DFT results

HSE06 ΔSCF on r2SCAN+rVV10 geometries run on α-cristobalite SiO2(101) with 4.9 Q³ silanols/nm², Cl atom (in Cl3HW; bonded to W; Cl-W 2.27 Å) of the adsorbed product of the step O-WCl4* + AlHMe2 → O-WHCl3* + AlMe2Cl (earlier: WCl5 binds at O-H and loses Cl as HCl), coverage 0.61 per nm² (remark: not checked against measurements; the product may have lower forms; less sure, as electrons probably drifted into a level that the hole pulls down) finished: core-level Cl 2p3/2 binding-energy shift (relative to Cl bonded to H in gaseous HCl) = -2.61 eV
harmonic transition-state theory on rev-vdW-DF2 run on elementary step CF3C(O)CC(CF)O* → CC(O)CC(CF3)O* + F* on the Al/Cu-terminated θ-CuAl2(101) surface (remark: this method missed its lab check on barriers) finished: log10 of the forward rate constant in s⁻¹ (200 °C) = 11.1, log10 of the forward rate constant in s⁻¹ (300 °C) = 11.5, log10 of the forward rate constant in s⁻¹ (400 °C) = 11.8, log10 of the backward rate constant in s⁻¹ (300 °C, per site at unit coverages) = -8.4
ωB97M-V/SMD//B3LYP-D4 run on Si(SiH3)F2-H + OH⁻ + N(CH3)4⁺ (aq), Si-H bond cleavage (Si cluster), 3 further explicit waters, etchant at 1 mol/L, its parts already together, associative path (remark: this method missed its lab check; no saddle was found, so a constrained structure stands in for it) finished: Gibbs energy of the first transition state relative to the separated reactants (Si-O forms and H transfer, 25 °C) = 28.7 kJ/mol
r2SCAN with half a core hole run on amorphous oxide with a metal composition of In:Ga:Zn = 2:3:1, O atom (neighbours Ga at 1.86 Å (which has 4 O), In at 2.12 Å (6 O), In at 2.30 Å (6 O), Zn at 2.39 Å (5 O)), defect-free, quenched sample 4, 1 eV broadening, energy scale calibrated to ZnO's measured peak (remark: such values missed their lab check; a learned potential made the glass) finished: onset of the O K-edge absorption (where the cross-section reaches 0.25 Mb) = 531.86 eV, centroid of the O K-edge absorption (over 528 to 548 eV) = 538.58 eV, peak energy of the O K-edge absorption (1st of 3 peaks) = 535.4 eV, peak energy of the O K-edge absorption (2nd of 3 peaks) = 537.7 eV, peak energy of the O K-edge absorption (3rd of 3 peaks) = 540.6 eV